{"formula": "(10-10)-oriented wurtzite GaP surface", "sg": "P63mc", "case": "thickness t = 10.0 Å", "xc": "rSCAN", "E_surf [J m-2]": 0.78, "measured": "GaP (F-43m): surface energy = 1.5 J/m² (single crystal, (110) face, indentation bend fracture)"}
{"formula": "Si2GeSn", "sg": "P3m1", "case": "(11-20) surface, 4.1 Å film, hydrogen-capped", "xc": "GGA-PBE", "slab thickness between the outermost non-H nuclei [angstrom]": 2.145, "minimum interatomic distance excluding H atoms [angstrom]": 2.406}
{"formula": "spinel LiTi2S4", "case": "neutral vacant Ti site, relative to the pure elements, supercell of 28 atoms", "xc": "PET-OMAD-S (machine-learned potential)", "E_form [eV]": 4.39}
{"formula": "CuAu-ordered AlGaN2", "sg": "P-4m2", "xc": "LDA (VWN)", "remark": "doubtful: it includes the strain energy of another functional's geometry", "mixing enthalpy with respect to F-43m GaN and F-43m AlN [meV/atom]": 0.894}
{"formula": "AlB2-type TiB2", "sg": "P6/mmm", "xc": "r²SCAN", "density of states within about 0.4 eV of the Fermi energy [states/eV per atom]": 0.127}
{"formula": "HfSnSe4", "sg": "Pc", "xc": "GGA-PBE", "mean separation ⟨d⟩ between tin and its 7 closest neighbors [angstrom]": 2.996}
{"formula": "InGa2PAs2", "sg": "P3m1", "case": "Ga-site Si (next to 1 As and 3 P), 1 out of 8", "xc": "BLYP", "remark": "doubtful: it includes the strain energy of another functional's geometry", "substitutional energy [eV]": 1.18}
{"formula": "Ga2Al5", "sg": "R-3m", "case": "Pb substituting for Al (site 2 of 3), 20% Pb", "xc": "GGA-PBEsol", "density of states within about 0.4 eV of the Fermi energy [states/eV per atom]": 0.429}
{"formula": "(10-10)-oriented wurtzite ZnS surface", "case": "thickness t = 9.8 Å", "xc": "HSE06@PBE", "conduction band minimum below the vacuum level [eV]": 3.25, "measured": "ZnS (cubic, F-43m): electron affinity = 3.9 eV (298 K)"}
{"formula": "SnO", "sg": "Pmn21", "xc": "HSE06", "calculated minimum direct band gap [eV]": 2.770, "measured": "SnO (P4/nmm): smallest direct gap = 2.27 eV"}
{"formula": "Sn2GeSeTe2", "sg": "P3m1", "xc": "GLLB-SC", "effective mass of electrons [mₑ]": 0.31}
{"formula": "(10-10)-oriented hexagonal ZnTe surface", "sg": "P63mc", "case": "thickness t = 7.5 Å", "xc": "GGA-PBE", "E_surf [J m-2]": 0.20, "measured": "ZnTe (F-43m): surface energy = 0.56 J/m² ((110) face, fracture energy, fracture experiments)"}
{"formula": "Ta2NbN3", "sg": "Amm2", "case": "N-site Cl (next to 2 Nb and 4 Ta), 1 out of 15", "xc": "r²SCAN", "lattice constant a [angstrom]": 2.912, "b lattice parameter [angstrom]": 2.971, "c-axis length [angstrom]": 15.46, "average distance from the impurity site to the 6 nearest atoms [angstrom]": 2.360, "atomic volume change ΔΩ/Ω0 [%]": 2.882}
{"formula": "Hf2ZrTiO8", "sg": "Cmm2", "xc": "GGA-PBE", "lattice constant a [angstrom]": 6.799, "b lattice parameter [angstrom]": 6.821, "c-axis length [angstrom]": 6.353}
{"formula": "beta-Sn3N4", "xc": "SevenNet-0 (machine-learned potential)", "polycrystalline shear modulus in the Voigt-Reuss-Hill approximation [GPa]": 28.41, "Young's modulus (Voigt–Reuss–Hill average) [GPa]": 78.04, "elastic stiffness constant C11 [GPa]": 142.6, "elastic stiffness constant C12 [GPa]": 91.24, "elastic stiffness constant C13 [GPa]": 63.33, "elastic stiffness constant C33 [GPa]": 206.2, "measured": "Sn3N4 (γ, spinel, Fd-3m): shear modulus = 64 GPa (nanoindentation)"}
{"formula": "(001)-oriented SrZrO3 surface", "sg": "Pnma", "case": "thickness t = 8.6 Å", "xc": "GGA-PBEsol", "average nearest-neighbor distance ⟨dNN⟩ [angstrom]": 2.114, "separation of the film's two opposite outermost atomic planes [angstrom]": 7.585, "minimum nearest-neighbour distance [angstrom]": 1.924}